First-principles data

formula, theory, valence offset (film less substrate) [eV], conduction offset (film less substrate) [eV]
lithium orthoniobate (110) [I-43m]/germanium(110) [Fd-3m] heterointerface, r2SCAN+rVV10 with HSE06 band edges, -3.67, 1.14
Fm-3m Cs2GeF6(111) on F-43m SiC(111)B, r2SCAN+rVV10 with HSE06 band edges, -6.84, -0.271
ScAlN2(010) [Pmc21] [wurtzite (10-10)]/strontium fluoride (110) [Fm-3m] heterointerface, r2SCAN+rVV10 with HSE06 band edges, 5.82, 0.955
Fm-3m NaBr(100) on P63/mmc BN(0001), r2SCAN+rVV10 with HSE06 band edges, -0.0545, -0.234